formula	case	method	remark	result
InCl3 adsorbed on the clean Si-Co-Si-terminated CoSi2(111) surface	coverage 0.91 per nm², intact	rev-vdW-DF2	not checked against measurements; counts from the monomer, though the vapour can be largely dimers; at best metastable, as a reacted form is lower in r2SCAN+rVV10	adsorption energy (negative if bound) -2.35 eV
the gas-phase reaction SiH2(NMe2)2 → SiH(NMe2) + HNMe2	-	PBE0-D3(BJ)	-	magnitude of the transition state's imaginary frequency 1516 cm-1; Si-H distance in the transition state (breaking bond) 1.615 Å; Si-N distance in the transition state (breaking bond) 1.900 Å; N-H distance in the transition state (forming bond) 1.390 Å